Calculated properties

At the transition-state theory on r2SCAN+rVV10 level, the reaction Si2Cl6(g) → Si2Cl5* + Cl* (dissociative adsorption) at two bonded surface atoms (bare Si and bare Si) on Si(110) slab with the remaining surface sites capped by H atoms (1.25 nm² supercell) (remark: this method missed its lab check on barriers) shows a log10(r/s⁻¹) per free site from the gas at 1 Torr and 400 °C of 0.5, a log10(r/s⁻¹) per free site from the gas at 1 Torr and 600 °C of 0.5, a log10(r/s⁻¹) per free site from the gas at 1 Torr and 800 °C of 0.5, a log10(r/s⁻¹) per free site from the gas at 1 Torr and 1000 °C of 0.5, a log10 of the rate constant (s⁻¹) for reaction from the adsorbed state at 400 °C of 9.7 and a log10 of the rate constant (s⁻¹) for reaction from the adsorbed state at 600 °C of 10.2.